[PET-OMat-S (machine-learned potential)] hafnium germanate in C2/c, Hf-site Bi, substituted fraction x = 1/4: substitutional energy = 8.34 eV
[hybrid DFT (HSE06)] hexagonal yttrium disilicide(10-11) surface, 10.4-Å-thick slab: vacuum work function = 4.00 eV; vs lab value: YSi2 (phase not stated): work function 3.48 eV (thermionic emission)
[HISS] Ni2GaO4 in I41/amd, Co substituting for Ni, 1 in 8: mean density of states in a window of roughly ±0.4 eV centred on EF = 0.070 states/eV per atom, electron spin polarization in an energy window around EF = 100 %, M_tot per cell = 11 μB, largest local spin magnetic moment μ_spin = 1.746 μB
[DFT (PBEsol)] NiPd2Sc3 in P4/mmm, Pd-site Co, substituted fraction x = 1/8: mean density of states in a window of roughly ±0.4 eV centred on EF = 0.689 states/eV per atom
[hybrid DFT (HSE06)] PtS in P42/mmc: calculated max. energy gap near EF = 1.679 eV, calculated occupied-unoccupied gap = 1.679 eV; vs lab value: optical gap 0.8 eV (tetragonal, B17, polycrystal)
[DFT (r2SCAN)] GeC2N4 in Pn-3m (remark: doubtful: two programs disagree under PBEsol): E_form = 0.20 eV per atom
[hybrid DFT (HSE06)] BiBa4I5(100) surface in Immm, 10.3-Å-thick slab: EA = 2.12 eV
[HSE12s] palladium silicide in P-62m: mean density of states in a window of roughly ±0.4 eV centred on EF = 0.168 states/eV per atom
[DFT (r2SCAN)] In2SrP2 in C2/m: Hill-averaged shear modulus GH = 37.31 GPa, Young's modulus (Voigt–Reuss–Hill average) = 91.83 GPa, VRH Poisson's ratio = 0.230, polycrystalline longitudinal sound velocity = 4.731 km/s, polycrystalline transverse sound velocity = 2.800 km/s, ΘD (elastic) = 309.9 K
[rVV10] VMo3S6Se2 in Pm, neutral Se vacancy (next to 1 Mo and 2 V), 24-atom supercell (remark: doubtful: the average over energy may be far from the value at the Fermi level itself, and can even change the other way): mean density of states in a window of roughly ±0.4 eV centred on EF = 0.255 states/eV per atom
[rVV10] AuTlBr4 in C2/m (remark: doubtful): hole effective mass mh* harmonically averaged over directions = 0.926 m_0
[DFT (r2SCAN)] PdNdSb2 in P4/nmm: mean density of states in a window of roughly ±0.4 eV centred on EF = 0.899 states/eV per atom, electron spin polarization in an energy window around EF = 37.48 %, largest local spin magnetic moment μ_spin = 2.896 μB